DFT results

## hexagonal WMoSe3S (P-6m2, no. 187)
r²SCAN and r²SCAN+rVV10 results
highest polar longitudinal frequency: 423 cm-1

## monoclinic ZnNiF5 (C2/c, no. 15)
r²SCAN+U and HSE06 results
highest polar longitudinal frequency: 720 cm-1

## orthorhombic TbWB4 (Pbam, no. 55)
DFT-r2SCAN results
highest polar longitudinal frequency: 833 cm-1

## rhombohedral CoPtF6 (R-3, no. 148)
r²SCAN+U and HSE06 results
highest polar longitudinal frequency: 642 cm-1